Computed values

Compound, Symmetry, Case, Theory, Result
strontium bismuth zirconium oxide (Sr8BiZr7O24), P-1, (001) facet, r2SCAN, surface energy 1.09 J/m2
CaSc4Rh5, P4/mmm, -, r2SCAN, root-mean-square Fermi velocity 7.09 10⁵ m/s; plasma frequency along a 4.32 eV; plasma frequency along b 4.32 eV; plasma frequency along c 4.76 eV
zirconium gold nitride (Zr3AuN), Cmcm, neutral V_N defect, r2SCAN, change of the net moment by a vacancy 0.00 μB
ordered Mg0.25Zn0.75O, Cm, -, r²SCANh, volume 11.7 Å³/atom
rubidium lithium sulfide (RbLiS), P4/nmm, -, r2SCAN, density 2.93 g/cm³; energy above competing phases -28 meV/atom; cohesive energy 3.15 eV/atom
lanthanum bismuth antimonide (LaBiSb), P4/nmm, -, r²SCAN+rVV10, net moment 0.00 μB/atom
ordered In0.5Ga0.5N, Pmc21, -, DD-r²SCANH with spin-orbit coupling, excess of the least direct gap over the band gap by DD-r2SCANH 0.00 eV
HgSn2As2, R-3m, -, r²SCAN+rVV10, volume 25.4 Å³/atom
sodium iron oxide (Na3Fe5O9), C2/c, -, r²SCAN+rVV10, net moment 0.00 μB/atom
ordered Hg0.5Cd0.5Te0.5Se0.5, R3m, -, r²SCAN+rVV10, elongation of the equilibrium shape 1.02; flatness of the equilibrium shape 1; share of the equilibrium shape on its main form of face 51 %; mean surface energy of the equilibrium shape 0.32 J/m²; formation energy of a 5 nm particle -0.319 eV per atom; sphericity of the equilibrium shape 0.90
lithium tantalum oxide (Li3Ta12O31), Pm, -, r2SCAN, energy of formation -2.98 eV/atom
BaZnIn intermetallic, Pnma, -, r²SCAN+rVV10, calculated band gap 0.00 eV
half-Heusler MnPtSb, -, -, r2SCAN, shear modulus 36 GPa; Young's modulus 98 GPa
lithium tin telluride (LiSnTe2), C2/c, element: Sn, r2SCAN, range of the isomer shifts of ¹¹⁹Sn's sites 0.05 mm/s; quadrupole splitting of ¹¹⁹Sn 0.16 mm/s
rubidium ruthenium sulfide (RbRuS2), C2/c, (010) facet, r2SCAN, surface energy 0.14 J/m2
Ag6GeO4(SO4), I41/amd, Sc_Ge defect, "the study of a defect (r²SCAN, against HSE06's band edges)", "defect's formation energy in mid-gap, under the growth that favours it 2.18 eV; defect's formation energy in mid-gap on its cheapest site, under the growth that favours it 2.18 eV"